Simulation summary

According to TASK, an As vacancy near the interface of Al2O3 on As-terminated GaAs(001) (0.7 Å into the GaAs from interface 1, the upper As-terminated (001) face of GaAs against Al2O3, at a site bonded to 2 Al + 2 Ga) (remark: one site in one model; includes a wider rearrangement of the stack; the defect moves or rebonds away from this site; the carrier is trapped on other atoms nearby; the same calculation in HSE06 missed its lab check) has a transition level above valence band of GaAs (-1/-2) of 1.48 eV.